First-principles data

- SrMnTeO$_{6}$ (P312): r²SCAN density 5.02 g/cm³, energy above competing phases -69 meV/atom, cohesive energy 4.75 eV/atom
- Li$_{4}$AgI$_{5}$ (R3m): r2SCAN+rVV10 formation energy -1.06 eV per atom
- U$_{2}$CoOs (P2$_{1}$3): r²SCAN volume 16.6 Å³ per atom
- SrPtO$_{3}$ (P6$_{3}$/mmc): HSE formation energy -1.46 eV per atom